First-principles data

r2SCAN run on Al3FeZr3Ge2 (space group P-62m) finished: average partial charge on zirconium by Bader partitioning = 1.37 e, average partial charge on iron by Bader partitioning = -3.16 e, average partial charge on aluminum by Bader partitioning = 1.19 e, average partial charge on germanium by Bader partitioning = -2.26 e
r²SCAN+rVV10 run on C10H14NO5P (space group P21) finished: E above hull = 168 meV per atom, cohesive energy per atom = 4.77 eV/atom, volumetric mass density = 1.53 g/cm^3
HSE06 run on FeNiAgF6 (space group P-31c) finished: calculated electronic band gap = 3.2 eV
r²SCAN+U run on calcium chromate(V) (space group C2) finished: μ0M = 0.14 T
r2SCAN run on Y5RhPt2 (space group Pbam) finished: unscreened plasma energy of the conduction electrons = 2.46 eV, smallest principal Drude plasma energy ħω_p = 2.16 eV, lowest volume plasmon energy Ep = 11.94 eV, quasi-static Q_LSPR (−ε1/ε2) at 633 nm = 0.25, solar absorptance of an opaque sample = 44 %, visible light transmittance of a 10 nm film = 35 %
r2SCAN run on Zn4AgRh (space group C2/m) finished: interband ε2 at 3 eV = 14, interband ε2 at 5 eV = 7.4
r2SCAN run on Pd2HoGe2 (space group I4/mmm) finished: lightness in the CIE L*a*b* color space = 74, color coordinate a* = 7, b* value = 8, CIELAB chroma C* = 11
r²SCAN+rVV10 run on Na8OBr3Cl3 (space group R-3m) finished: calculated electronic band gap = 2.8 eV
r²SCAN+U run on WInO2 (space group C2/m) finished: Vzz at the O nucleus = -1.54 ×10²¹ V/m², EFG asymmetry (O) = 0.80, O quadrupolar coupling magnitude = 0.950 MHz, highest nuclear quadrupole resonance frequency of oxygen = 0.260 MHz
r2SCAN run on In4Cu3Sr8N5 (space group Immm) finished: Cu 3d electron count per atom (filled states) = 9.5, occupied Cu 3d band center relative to the Fermi level = -3.17 eV, In 5s electron count per atom (filled states) = 1.4, occupied In 5s band center relative to the Fermi level = -4.90 eV, In 5p electron count per atom (filled states) = 2.3, occupied In 5p band center relative to the Fermi level = -2.24 eV
r²SCAN+rVV10 shifted to the HSE06 gap run on HgNaCsS2 (space group Cmme) finished: refractive index na at 589 nm = 2.03, refractive index along the b axis at 589 nm = 2.24, refractive index n in the crystallographic c direction at λ = 589 nm = 2.21
r2SCAN run on Cs2PtF6 (space group P-3m1) finished: avg. Bader vol. (Cs) = 32.9 Å^3, avg. Bader vol. (Pt) = 12.2 Å^3, avg. Bader vol. (F) = 15.1 Å^3